Computed values

We ran r²SCAN+rVV10 on the reaction HfCp(NMe2)3 → C11H22HfN3* + H* (by C-H scission; HfCp(NMe2)3 = (cyclopentadienyl)tris(dimethylamido)hafnium) on Ru(0001) with 1 ML of H in fcc hollow sites (1.01 nm² cell) and found that its Bader atomic charge of the C atom taking part in the reaction, at the transition state is 0.63 e and its Bader atomic charge of the H atom taking part in the reaction, at the transition state is -0.15 e.
When the decomposition of adsorbed SiH$_{3}$N(C(CH$_{3}$)(NCH$_{3}$))(CH$_{3}$) to adsorbed SiH$_{2}$N(C(CH$_{3}$)(NCH$_{3}$))(CH$_{3}$) and adsorbed H over the Ni/Si-terminated (111) surface of NiSi is calculated with r²SCAN+rVV10//rev-vdW-DF2 (remark: not checked against measurements), the ΔE of reaction with adsorbates at infinite separation is -0.86 eV.
We ran PBE0-D3(BJ)//ωB97X-D3(BJ) on the gas-phase dissociative ionization e⁻ + ZnHEt → ZnEt⁺ + H + 2 e⁻ (remark: not checked against measurements) and found that its reaction threshold energy from thermochemistry at 0 K is 10.14 eV.
We ran RPBE//r²SCAN+rVV10 on the reaction 1/2 Br2(g) → Br(surface) on initially bare Si(100), with buckled dimers (p(2×2)), after adsorbing 3.4 Br per nm² (1.18 nm² cell) (remark: r2SCAN+rVV10 missed its lab check on metals) and found that its mean ΔE$_{rxn}$ from zero up to this coverage is -1.99 eV and its incremental reaction energy, averaged from 1.7 per nm² up to this coverage is -1.97 eV.
We ran harmonic transition-state theory on RPBE//rev-vdW-DF2 on the surface reaction MoO(OH)_ads → MoO_ads + OH_ads over Mo(111) (remark: no saddle was found on the path) and found that its log10(k$_{f}$/s⁻¹) at 200 °C is 10.3, its log10(k$_{f}$/s⁻¹) at 300 °C is 11.1, its log10(k$_{f}$/s⁻¹) at 400 °C is 11.7 and its log10 of the backward rate constant in site⁻¹ s⁻¹ at 300 °C and unit coverages is 12.7.
We ran r²SCAN on an O atom (bonded to 1 In and 2 Ga; 2.51 Å from the defect) (the higher in coupling of 2 such) at interstitial H (charge -1; as H on metal; nearest metals Ga at 1.6 Å, In at 1.9 Å, Ga at 2.7 Å, In at 2.9 Å and Ga at 3.0 Å) in non-crystalline In-Ga oxide of metal composition In:Ga = 1:1 (remark: such values missed their lab check; a learned potential made the glass; usually not the lowest form at this charge) and found that its ¹⁷O C_Q is 5.42 MHz and its electric field gradient asymmetry parameter is 0.39.
We ran scalar-relativistic PBE0 on an isolated pair of neutral F and Ba atoms (lowest electronic state found, head-on collision, by centre-of-mass energy) (remark: not checked against measurements) and found that its closest-approach distance at 1 eV is 1.517 Å, its closest-approach distance at 3 eV is 1.465 Å, its closest-approach distance at 10 eV is 1.339 Å, its closest-approach distance at 30 eV is 1.162 Å, its closest-approach distance at 100 eV is 0.941 Å and its closest-approach distance at 300 eV is 0.727 Å.
When the SnO⁺ + I dissociation channel of the isolated, rearranged SnOI⁺ ion is calculated with ωB97M-V//ωB97X-D3(BJ) (remark: not checked against measurements), the dissociation energy D_0 is 2.61 eV.